compound, space group, case, functional, remark, result
wurtzite GaN, P63mc, "Ca–P defect pair (Ca_Ga–P_N), spin state with total moment 0 μB for defect charge +1 and 1 μB for defect charge 0, metastable form of the defect at charge 0", hybrid DFT (HSE06), a lower electronic state was found; such values missed their lab check, "reorganization energy in charge state +1, from the optimized geometry of charge state 0 1.67 eV; reorganization energy in charge state 0, from the optimized geometry of charge state +1 2.16 eV"
wurtzite AlN, P63mc, "Na on the Al site, spin state with total moment 2 μB for defect charge 0 and 1 μB for defect charge -1, metastable form of the defect at charge -1", DFT (r2SCAN), such values missed their lab check, "reorganization energy in charge state 0, from the optimized geometry of charge state -1 0.40 eV; S_HR in charge state 0, from the geometry of charge state -1 5.9; effective phonon energy at charge 0, 0/-1 configuration coordinate 48 meV; reorganization energy in charge state -1, from the optimized geometry of charge state 0 0.42 eV; S_HR in charge state -1, from the geometry of charge state 0 5.7; effective phonon energy at charge -1, 0/-1 configuration coordinate 55 meV"
diamond cubic Si, -, "In–Pt defect pair (In_Si–Pt_Si), μ_tot(q = 0) = 1 μB, μ_tot(q = -1) = 0 μB", DD-r²SCAN, such values missed their lab check, "reorganization energy in charge state 0, from the optimized geometry of charge state -1 0.15 eV; S_HR in charge state 0, from the geometry of charge state -1 11; effective phonon energy at charge 0, 0/-1 configuration coordinate 13 meV; reorganization energy in charge state -1, from the optimized geometry of charge state 0 0.17 eV; S_HR in charge state -1, from the geometry of charge state 0 12; effective phonon energy at charge -1, 0/-1 configuration coordinate 13 meV"
monoclinic HfO2, P21/c, "S on O's site next to a vacancy of O, on the O site with 3 Hf neighbours at a mean 2.08 Å and the O site with 3 Hf neighbours at a mean 2.08 Å, net spin 0 μB at charge 0 and 1 μB at charge -1, in a metastable form at charge 0", HISS, one charge is never the lowest (negative U); such values missed their lab check, "reorganization energy in charge state 0, from the optimized geometry of charge state -1 0.95 eV; S_HR in charge state 0, from the geometry of charge state -1 30; effective phonon energy at charge 0, 0/-1 configuration coordinate 25 meV; reorganization energy in charge state -1, from the optimized geometry of charge state 0 0.84 eV; S_HR in charge state -1, from the geometry of charge state 0 26; effective phonon energy at charge -1, 0/-1 configuration coordinate 25 meV"
α-quartz SiO2, P3221, "Ag on Si's site, net spin 0 μB at charge -1 and 1 μB at charge -2", HISS, a lower electronic state was found; such values missed their lab check, "reorganization energy in charge state -1, from the optimized geometry of charge state -2 1.41 eV; reorganization energy in charge state -2, from the optimized geometry of charge state -1 1.76 eV"
4H-SiC, P63mc, "Ge–Ti defect pair (Ge_Si–Ti_Si), hk configuration on Si sites, total magnetic moment 0 μ_B for q = 0 and 1 μ_B for q = -1", HISS, the pair isn't bound at some charges; such values missed their lab check, "reorganization energy in charge state 0, from the optimized geometry of charge state -1 0.45 eV; S_HR in charge state 0, from the geometry of charge state -1 5.8; effective phonon energy at charge 0, 0/-1 configuration coordinate 72 meV; reorganization energy in charge state -1, from the optimized geometry of charge state 0 0.44 eV; S_HR in charge state -1, from the geometry of charge state 0 5.9; effective phonon energy at charge -1, 0/-1 configuration coordinate 68 meV"
monoclinic ZrO2, P21/c, "N on the O site, at the O site with 3 Zr neighbors (average distance 2.09 Å), spin moment 0 μB in the +3 charge state and 1 μB in the +2 charge state, with the +3 charge state in a metastable structure", hybrid DFT (HSE06), one charge is never the lowest (negative U); a lower electronic state was found; such values missed their lab check, "reorganization energy in charge state +3, from the optimized geometry of charge state +2 1.21 eV; S_HR in charge state +3, from the geometry of charge state +2 29; effective phonon energy at charge +3, +3/+2 configuration coordinate 36 meV; reorganization energy in charge state +2, from the optimized geometry of charge state +3 1.45 eV; S_HR in charge state +2, from the geometry of charge state +3 31; effective phonon energy at charge +2, +3/+2 configuration coordinate 42 meV"
α-Al2O3, -, "Tc on the Al site, μ_tot(q = +2) = 2 μB, μ_tot(q = +1) = 3 μB", DD-r²SCAN, such values missed their lab check, "reorganization energy in charge state +2, from the optimized geometry of charge state +1 1.15 eV; S_HR in charge state +2, from the geometry of charge state +1 14; effective phonon energy at charge +2, +2/+1 configuration coordinate 74 meV; reorganization energy in charge state +1, from the optimized geometry of charge state +2 1.30 eV; S_HR in charge state +1, from the geometry of charge state +2 15; effective phonon energy at charge +1, +2/+1 configuration coordinate 77 meV"
diamond-cubic Ge, -, "Ga–Ga defect pair (Ga_Ge–Ga_Ge), μ_tot(q = -1) = 1 μB, μ_tot(q = -2) = 0 μB", hybrid DFT (HSE06), the pair isn't bound at some charges; from an extrapolated curve; such values missed their lab check, "reorganization energy in charge state -1, from the optimized geometry of charge state -2 0.12 eV; S_HR in charge state -1, from the geometry of charge state -2 8.0"
rhombohedral perovskite LaAlO3, -, "N on the O site, spin state with total moment 1 μB for defect charge +2 and 2 μB for defect charge +1, metastable form of the defect at charge +1", DD-r²SCAN, one charge is never the lowest (negative U); from an extrapolated curve; such values missed their lab check, "reorganization energy in charge state +1, from the optimized geometry of charge state +2 1.31 eV; S_HR in charge state +1, from the geometry of charge state +2 50"
β-Ga2O3, C2/m, "Se on O's site, on the O site with 4 Ga neighbours at a mean 2.01 Å, net spin 0 μB at charge +6 and 1 μB at charge +5", HISS, it has rearranged away from the named sites; one charge is never the lowest (negative U); an unsure charge correction; such values missed their lab check, "reorganization energy in charge state +6, from the optimized geometry of charge state +5 2.53 eV; S_HR in charge state +6, from the geometry of charge state +5 44; effective phonon energy at charge +6, +6/+5 configuration coordinate 55 meV; reorganization energy in charge state +5, from the optimized geometry of charge state +6 2.25 eV; S_HR in charge state +5, from the geometry of charge state +6 64; effective phonon energy at charge +5, +6/+5 configuration coordinate 32 meV"
HfZrO4, Pc, "vacancy of O next to interstitial H, on the O site with 1 Hf + 2 Zr neighbours at a mean 2.11 Å, net spin 0 μB at charge +1 and 1 μB at charge 0", hybrid DFT (HSE06), one charge is never the lowest (negative U); from an extrapolated curve; such values missed their lab check, "reorganization energy in charge state 0, from the optimized geometry of charge state +1 0.76 eV; S_HR in charge state 0, from the geometry of charge state +1 19"
C, Fd-3m, "Ge–H defect pair (Ge_C–H_i), spin state with total moment 1 μB for defect charge 0 and 0 μB for defect charge -1, metastable form of the defect at charge 0", HISS, the pair isn't bound at some charges; such values missed their lab check, "reorganization energy in charge state 0, from the optimized geometry of charge state -1 0.16 eV; S_HR in charge state 0, from the geometry of charge state -1 2.0; effective phonon energy at charge 0, 0/-1 configuration coordinate 80 meV; reorganization energy in charge state -1, from the optimized geometry of charge state 0 0.18 eV; S_HR in charge state -1, from the geometry of charge state 0 2.1; effective phonon energy at charge -1, 0/-1 configuration coordinate 86 meV"
tetragonal SrTiO3, I4/mcm, "Co on Ti's site, net spin 1 μB at charge 0 and 2 μB at charge -1, in a metastable form at charge -1", DFT (r2SCAN), the spin is unsure; a lower electronic state was found; depends on the cell's size; may include a distortion of the host itself; such values missed their lab check, "reorganization energy in charge state 0, from the optimized geometry of charge state -1 0.91 eV; S_HR in charge state 0, from the geometry of charge state -1 22; effective phonon energy at charge 0, 0/-1 configuration coordinate 32 meV; reorganization energy in charge state -1, from the optimized geometry of charge state 0 0.96 eV; S_HR in charge state -1, from the geometry of charge state 0 22; effective phonon energy at charge -1, 0/-1 configuration coordinate 35 meV"
zinc-blende GaAs, F-43m, "As–vacancy defect pair (As_Ga–V_Ga), μ_tot(q = -1) = 0 μB, μ_tot(q = -2) = 1 μB", DD-r²SCAN, such values missed their lab check, "reorganization energy in charge state -1, from the optimized geometry of charge state -2 0.17 eV; S_HR in charge state -1, from the geometry of charge state -2 9.5; effective phonon energy at charge -1, -1/-2 configuration coordinate 17 meV; reorganization energy in charge state -2, from the optimized geometry of charge state -1 0.16 eV; S_HR in charge state -2, from the geometry of charge state -1 9.4; effective phonon energy at charge -2, -1/-2 configuration coordinate 16 meV"
beta-Si3N4, P63/m, "C on the Si site, μ_tot(q = +1) = 1 μB, μ_tot(q = 0) = 0 μB", DFT (r2SCAN), one charge would lose its carrier to a band; such values missed their lab check, "reorganization energy in charge state 0, from the optimized geometry of charge state +1 1.48 eV"